First-principles data

Compound  System  Method  Remark  E_bind (> 0 if bound) relative to interstitial H 4.7 Å into amorphous Al2O3, EF at VBM (a-ZrO2) [eV]  Energy to release H to an interstitial site 4.7 Å into amorphous Al2O3, Fermi level at mid-gap of amorphous ZrO2 [eV]
O-deficient site (V_O) with added H close to the a-ZrO2/a-Al2O3 interface  1.9 Å deep in a-Al2O3, measured from interface 1  HSE06  one site in one model; a lower structure may be missing; the passivant doesn't stay bonded at the defect; includes a wider rearrangement of the stack; not checked against measurements  -0.01  -0.01